* Ni3(AsO4)2 (trinickel bis(arsenate)) (Cmce), neutral vacancy on the Ni sublattice (VNi): r²SCAN+U change in net magnetic moment per vacancy -4 μB
* NaNi2O4 (P2/m): r²SCAN shear modulus of elasticity 55 GPa, modulus of elasticity 140 GPa
* Cu2SiO4 (I41/amd): r²SCAN compression modulus 108 GPa
* beta-platinic oxide (Pnnm), Cu at an interstitial site (Cu_{i}): r²SCAN ΔV_rel(Cu_i) 15.5 Å³, change in total magnetic moment of the cell on adding one Cu atom 0.60 μB
* Hf2NbC3 (P-3m1): r²SCAN shear modulus of elasticity 209 GPa, modulus of elasticity 497 GPa
* LaFeTeO6 (P-31c), (10-12) surface: r²SCAN+U (remark: with the H2O split) E_ads(H2O) on a metal or metalloid ion -1.35 eV, adsorption energy difference (CO minus H2O) at a metal or metalloid cation site 0.99 eV
* Al8Si (I4/mmm): r²SCAN compression modulus 93 GPa
* Pt15GaSi24 (P3m1): r²SCAN density ρ 9.51 g/cm3, decomposition energy ΔEd (compound minus competing phases) 51 meV/atom, cohesive energy (E_coh) 5.48 eV/atom, D(EF) 0.23 per eV per atom
* BiZn2VO6 (P-1): HSEsol volume 12.7 Å³ per atom
* PrPt2Zn4 (P42/mnm), (111) surface: r²SCAN vacuum work function 3.62 eV
* (001)-oriented HfTi2NbO surface (P4/mmm): r²SCAN surface energy σ 1.77 J m-2
* Sr8VMn15Sb16 (Cm): r²SCAN+rVV10 largest atomic magnetic moment 4.24 μB, Js 0.02 T, energy advantage of parallel spin alignment over the best alternative arrangement -222 meV per magnetic atom
* (01-15)-oriented Ba4O3 surface (R-3m): r²SCAN surface energy σ 0.32 J m-2
* (110)-oriented Heusler LuPd2In surface (Fm-3m): the study of adsorption in BEEF-vdW (on RPBE's structures) BEEF-vdW ensemble uncertainty in the O adsorption energy 0.34 eV, σ(E_ads) of OOH from the BEEF-vdW ensemble 0.33 eV, BEEF-vdW ensemble uncertainty in the adsorption energy difference between O and OOH 0.15 eV
* kesterite Ag2ZnSiSe4: HSE06 volume 24.4 Å³ per atom
* Ti4AlC3 (P63/mmc): r²SCAN surface energy for the energetically favored orientation and termination 1.60 J m-2, work function of the most stable termination of the lowest-energy surface 4.30 eV
* (100)-oriented sulvanite-type copper tantalum sulfide surface (P-43m): r²SCAN ionization potential 4.77 eV
* (0001)-oriented hcp yttrium surface (P63/mmc): r²SCAN (remark: on (0001)) r2SCAN N2(g) dissociative chemisorption barrier 0.00 eV, r2SCAN final-state (FS) energy of N2 split into neighbouring adsorbates -6.38 eV
* Sb2AsS2 (C2/m): r²SCAN+D4 crystal elongation from the Wulff construction 1.12, Wulff shape flatness 1.88, fraction of the Wulff shape covered by the predominant {hkl} family 40 %, area-weighted mean surface energy from the Wulff construction 0.39 J m-2, formation energy of a 5 nm nanoparticle -0.136 eV/atom, sphericity of the Wulff shape 0.86
* Cs16Hg7ZnI8Br24 (Cm), (22-1) surface: r²SCAN surface energy σ 0.09 J m-2
* Sr16NbV7O32 (P4/mmm): r²SCAN+U E_f -3.05 eV/atom
* AgCd2AlSe2S2 (Cm): r²SCAN+rVV10 volume 24.5 Å³ per atom
* Mo2IrB2 (Pnnm): GGA-PBEsol E_f -0.46 eV/atom
* (010)-oriented BaMn2Fe4O11 surface (Cc): r²SCAN+U surface energy σ 1.56 J m-2